the Wannier-Mott model (on r2SCAN's masses and permittivity) predicts that cinnabar (HgS) (P3221) (remark: by the Wannier-Mott model) has a theoretical excitonic binding energy entering the optical bandgap of 0.09 eV. the Wannier-Mott model (on r2SCAN's masses and permittivity) predicts that rutile GeO2 (P42/mnm, #136) (remark: by the Wannier-Mott model) has a theoretical excitonic binding energy entering the optical bandgap of 0.19 eV. the Wannier-Mott model (on r2SCAN's masses and permittivity) predicts that cubic Mg2Si (Fm-3m, #225) (remark: by the Wannier-Mott model) has a theoretical excitonic binding energy entering the optical bandgap of 0.01 eV. the Wannier-Mott model (on r2SCAN's masses and permittivity) gives monoclinic B4C (Cm, #8) (remark: by the Wannier-Mott model) a theoretical excitonic binding energy entering the optical bandgap of 0.12 eV. the Wannier-Mott model (on r2SCAN's masses and permittivity) predicts that cubic Cd3BeTe4 (P-43m, #215) (remark: by the Wannier-Mott model) has a theoretical excitonic binding energy entering the optical bandgap of 0.02 eV. the Wannier-Mott model (on r2SCAN's masses and permittivity) predicts that cubic KBaBiWO6 (F-43m, #216) (remark: by the Wannier-Mott model) has a theoretical excitonic binding energy entering the optical bandgap of 0.11 eV. the Wannier-Mott model (on r2SCAN's masses and permittivity) predicts that tetragonal AgCd2InS4 (I-42m, #121) (remark: by the Wannier-Mott model) has a theoretical excitonic binding energy entering the optical bandgap of 0.04 eV. the Wannier-Mott model (on r2SCAN's masses and permittivity) predicts that orthorhombic BaZn2O3 (Immm, #71) (remark: by the Wannier-Mott model) has a theoretical excitonic binding energy entering the optical bandgap of 0.17 eV. the Wannier-Mott model (on r2SCAN's masses and permittivity) gives kesterite Ag2ZnSnTe4 (remark: by the Wannier-Mott model) a theoretical excitonic binding energy entering the optical bandgap of 0.00 eV. the Wannier-Mott model (on r2SCAN's masses and permittivity) predicts that spinel ZnIn2O4 (Fd-3m) (remark: by the Wannier-Mott model) has a theoretical excitonic binding energy entering the optical bandgap of 0.15 eV. the Wannier-Mott model (on r2SCAN's masses and permittivity) predicts that antifluorite Mg2C (remark: by the Wannier-Mott model) has a theoretical excitonic binding energy entering the optical bandgap of 0.03 eV. the Wannier-Mott model (on r2SCAN's masses and permittivity) predicts that cubic Cd3ZnSe4 (P-43m, #215) (remark: by the Wannier-Mott model) has a theoretical excitonic binding energy entering the optical bandgap of 0.02 eV.